First-principles data

DFT-HSE06 predicts that Bi on La's site in hexagonal La2O3 (space group P-3m1) (net spin 0 μB at charge +2 and 1 μB at charge +1) (remark: one charge is never the lowest (negative U); one vibration describes it poorly; such barriers missed their lab check, and real ones can be far lower) has a classical electron-capture energy barrier from the crossing of the configuration-coordinate curves, initial charge +2 of 1.29 eV and a Marcus barrier height for electron trapping at the defect with charge +2 of 0.36 eV.
DD-r2SCAN gives a Fe-on-Ti substitution in anatase TiO2 (net magnetization 5 μB (q = -1), 4 μB (q = -2)) (remark: from an extrapolated curve; such barriers missed their lab check, and real ones can be far lower) a classical electron-capture energy barrier from the crossing of the configuration-coordinate curves, initial charge -1 of 0.11 eV and a Marcus barrier height for electron trapping at the defect with charge -1 of 0.12 eV.
HISS predicts that a Zn-on-Al substitution paired with interstitial H in alpha-Al2O3 (net magnetization 1 μB (q = +1), 0 μB (q = 0)) (remark: the carrier changes its orbital on the way; from an extrapolated curve; such barriers missed their lab check, and real ones can be far lower) has a ΔEb for hole capture, q = 0 (classical, from potential energy curves along the configuration coordinate) of 0.03 eV.
DD-r2SCAN predicts that an Au-on-Ga substitution in zinc-blende GaAs (space group F-43m) (net magnetization 2 μB (q = 0), 1 μB (q = -1)) (remark: the spin is unsure; from an extrapolated curve; such barriers missed their lab check, and real ones can be far lower) has a classical electron-capture energy barrier from the crossing of the configuration-coordinate curves, initial charge 0 of 1.41 eV and a ΔEb for hole capture, q = -1 (classical, from potential energy curves along the configuration coordinate) of 0.32 eV.
DD-r2SCAN predicts that substitutional Cd in diamond cubic Si (space group Fd-3m) (net magnetization 1 μB (q = -1), 0 μB (q = -2)) (remark: the carrier changes its orbital on the way; from an extrapolated curve; such barriers missed their lab check, and real ones can be far lower) has a ΔEb for hole capture, q = -2 (classical, from potential energy curves along the configuration coordinate) of 1.33 eV.
DFT-r2SCAN gives W on In's site next to interstitial O in InGaZnO4 (space group P2/m) (with its cations ordered, on the In site with 6 O neighbours at a mean 2.19 Å, net spin 1 μB at charge +2 and 0 μB at charge +1, in a metastable form at charge +2) (remark: one charge is never the lowest (negative U); one charge would lose its carrier to a band; such barriers missed their lab check, and real ones can be far lower) a classical electron-capture energy barrier from the crossing of the configuration-coordinate curves, initial charge +2 of 0.07 eV and a ΔEb for hole capture, q = +1 (classical, from potential energy curves along the configuration coordinate) of 0.50 eV.
DFT-r2SCAN gives a Ge-on-Si substitution paired with interstitial H in alpha-quartz SiO2 (net magnetization 1 μB (q = 0), 0 μB (q = -1)) (remark: it has rearranged away from the named sites; one charge is never the lowest (negative U); from an extrapolated curve; such barriers missed their lab check, and real ones can be far lower) a ΔEb for hole capture, q = -1 (classical, from potential energy curves along the configuration coordinate) of 1.73 eV.
HISS predicts that a Cd-on-Ga substitution in monoclinic Ga2O3 (Ga site, CN = 6 (O), d_avg = 2.00 Å, M = 1 μB (q = 0), 0 μB (q = -1)) (remark: the host also self-traps holes; from an extrapolated curve; such barriers missed their lab check, and real ones can be far lower) has a ΔEb for hole capture, q = -1 (classical, from potential energy curves along the configuration coordinate) of 0.08 eV.
HISS predicts that a Ti-on-Si substitution paired with a vacant N site in beta-Si3N4 (space group P63/m) (on N bonded to 3 Si at 1.73 Å on average, magnetization 0 μB per cell at charge -1 and 1 μB per cell at charge -2, not the lowest-energy form at charge -2) (remark: such barriers missed their lab check, and real ones can be far lower) has a classical electron-capture energy barrier from the crossing of the configuration-coordinate curves, initial charge -1 of 0.76 eV and a Marcus barrier height for electron trapping at the defect with charge -1 of 0.76 eV.
HISS gives a Be-on-Ga substitution paired with a vacant Ga site in hexagonal GaN (M_tot = 3 μ_B at q = -1, M_tot = 2 μ_B at q = -2, metastable state at q = -2) (remark: the spin is unsure; from an extrapolated curve; such barriers missed their lab check, and real ones can be far lower) a classical electron-capture energy barrier from the crossing of the configuration-coordinate curves, initial charge -1 of 0.46 eV and a ΔEb for hole capture, q = -2 (classical, from potential energy curves along the configuration coordinate) of 0.93 eV.
HISS gives a native Zr interstitial in baddeleyite (ZrO2) (net magnetization 1 μB (q = +3), 0 μB (q = +2)) (remark: such barriers missed their lab check, and real ones can be far lower) a classical electron-capture energy barrier from the crossing of the configuration-coordinate curves, initial charge +3 of 0.45 eV and a Marcus barrier height for electron trapping at the defect with charge +3 of 0.26 eV.
HISS gives a vacancy of Hf next to a vacancy of O in monoclinic HfO2 (space group P21/c) (on the O site with 3 Hf neighbours at a mean 2.08 Å, net spin 1 μB at charge -1 and 0 μB at charge -2) (remark: one charge is never the lowest (negative U); the host also self-traps holes; from an extrapolated curve; such barriers missed their lab check, and real ones can be far lower) a ΔEb for hole capture, q = -2 (classical, from potential energy curves along the configuration coordinate) of 0.05 eV.
HISS gives Al on Si's site next to a vacancy of Si in 4H-SiC (space group P63mc) (on the hexagonal site of Si and the quasi-cubic site of Si, net spin 1 μB at charge 0 and 2 μB at charge -1, in a metastable form at charge 0) (remark: the same atoms are lower as another defect; may be a broken-symmetry spin state; the spin is unsure; the pair isn't bound at some charges; from an extrapolated curve; such barriers missed their lab check, and real ones can be far lower) a ΔEb for hole capture, q = -1 (classical, from potential energy curves along the configuration coordinate) of 0.09 eV.
DD-r2SCAN predicts that a Sb-on-Hf substitution in ordered Hf0.5Zr0.5O2 (space group Pc) (net magnetization 1 μB (q = 0), 0 μB (q = -1)) (remark: one charge is never the lowest (negative U); the host also self-traps holes; such barriers missed their lab check, and real ones can be far lower) has a ΔEb for hole capture, q = -1 (classical, from potential energy curves along the configuration coordinate) of 1.28 eV and a hole capture barrier from Marcus theory (initial charge state -1) of 0.91 eV.
DD-r2SCAN predicts that a N-on-O substitution in periclase (MgO) (net magnetization 1 μB (q = +2), 2 μB (q = +1)) (remark: one charge is never the lowest (negative U); one vibration describes it poorly; such barriers missed their lab check, and real ones can be far lower) has a ΔEb for hole capture, q = +1 (classical, from potential energy curves along the configuration coordinate) of 0.37 eV.
HISS predicts that a Cu-on-Cd substitution in zinc-blende CdTe (space group F-43m) (net magnetization 1 μB (q = 0), 0 μB (q = -1)) (remark: from an extrapolated curve; such barriers missed their lab check, and real ones can be far lower) has a ΔEb for hole capture, q = -1 (classical, from potential energy curves along the configuration coordinate) of 0.03 eV and a hole capture barrier from Marcus theory (initial charge state -1) of 0.02 eV.
HISS predicts that a native C interstitial in diamond (C) (M_tot = 1 μ_B at q = -1, M_tot = 0 μ_B at q = -2, metastable state at q = -1) (remark: such barriers missed their lab check, and real ones can be far lower) has a classical electron-capture energy barrier from the crossing of the configuration-coordinate curves, initial charge -1 of 0.68 eV and a Marcus barrier height for electron trapping at the defect with charge -1 of 0.63 eV.
DFT-HSE06 predicts that a Mg-on-Al substitution paired with interstitial H in wurtzite AlN (M_tot = 0 μ_B at q = 0, M_tot = 1 μ_B at q = -1, metastable state at q = -1) (remark: one charge is never the lowest (negative U); one vibration describes it poorly; from an extrapolated curve; such barriers missed their lab check, and real ones can be far lower) has a classical electron-capture energy barrier from the crossing of the configuration-coordinate curves, initial charge 0 of 0.58 eV, a Marcus barrier height for electron trapping at the defect with charge 0 of 0.52 eV and a hole capture barrier from Marcus theory (initial charge state -1) of 0.41 eV.
HISS gives a Zn-on-In substitution paired with a vacant In site in bixbyite In2O3 (6-fold O-coordinated In site (mean distance 2.18 Å) and 6-fold O-coordinated In site (mean distance 2.19 Å), total magnetic moment 0 μB for q = -2 and 1 μB for q = -3, metastable configuration for q = -2) (remark: one charge is never the lowest (negative U); a lower electronic state was found; the pair isn't bound at some charges; one vibration describes it poorly; such barriers missed their lab check, and real ones can be far lower) a classical electron-capture energy barrier from the crossing of the configuration-coordinate curves, initial charge -2 of 1.25 eV.
DFT-HSE06 predicts that Y on Ge's site in alpha-quartz GeO2 (space group P3121) (net spin 1 μB at charge 0 and 0 μB at charge -1) (remark: the same atoms are lower as another defect; the carrier changes its orbital on the way; one vibration describes it poorly; such barriers missed their lab check, and real ones can be far lower) has a classical electron-capture energy barrier from the crossing of the configuration-coordinate curves, initial charge 0 of 1.06 eV, a Marcus barrier height for electron trapping at the defect with charge 0 of 0.88 eV and a hole capture barrier from Marcus theory (initial charge state -1) of 0.01 eV.
DD-r2SCAN gives Ni on Si's site in Si2N2O (space group Cmc21) (net spin 4 μB at charge 0 and 3 μB at charge -1) (remark: the spin is unsure; from an extrapolated curve; such barriers missed their lab check, and real ones can be far lower) a ΔEb for hole capture, q = -1 (classical, from potential energy curves along the configuration coordinate) of 0.35 eV.
DFT-r2SCAN predicts that a Ge-on-Hf substitution in zircon-type HfSiO4 (net magnetization 1 μB (q = -1), 0 μB (q = -2)) (remark: one charge is never the lowest (negative U); such barriers missed their lab check, and real ones can be far lower) has a classical electron-capture energy barrier from the crossing of the configuration-coordinate curves, initial charge -1 of 0.34 eV, a Marcus barrier height for electron trapping at the defect with charge -1 of 0.44 eV, a ΔEb for hole capture, q = -2 (classical, from potential energy curves along the configuration coordinate) of 1.38 eV and a hole capture barrier from Marcus theory (initial charge state -2) of 0.67 eV.
DD-r2SCAN predicts that a vacant Ga site in zinc-blende GaP (space group F-43m) (net magnetization 3 μB (q = 0), 2 μB (q = -1)) (remark: the spin is unsure; from an extrapolated curve; such barriers missed their lab check, and real ones can be far lower) has a classical electron-capture energy barrier from the crossing of the configuration-coordinate curves, initial charge 0 of 2.47 eV and a ΔEb for hole capture, q = -1 (classical, from potential energy curves along the configuration coordinate) of 0.20 eV.
DFT-r2SCAN predicts that a Cu-on-Si substitution in zinc-blende Si0.5Ge0.5 (ordered-alloy cell, N↑ − N↓ equivalent to 0 μB with defect charge -1 and 1 μB with defect charge -2) (remark: the spin is unsure; such barriers missed their lab check, and real ones can be far lower) has a classical electron-capture energy barrier from the crossing of the configuration-coordinate curves, initial charge -1 of 0.10 eV, a Marcus barrier height for electron trapping at the defect with charge -1 of 0.13 eV and a hole capture barrier from Marcus theory (initial charge state -2) of 1.17 eV.